Computed values

[DFT-r2SCAN] Mg3AgZn [Pmmn]: electric field gradient Vzz at Ag = -4.79 ×10²¹ V/m², (Vxx − Vyy)/Vzz at the Ag site = 0.98, electric field gradient Vzz at Zn = 3.13 ×10²¹ V/m², (Vxx − Vyy)/Vzz at the Zn site = 0.64, Zn quadrupolar coupling constant CQ (absolute value) = 9.22 MHz, highest nuclear quadrupole resonance frequency of zinc = 2.59 MHz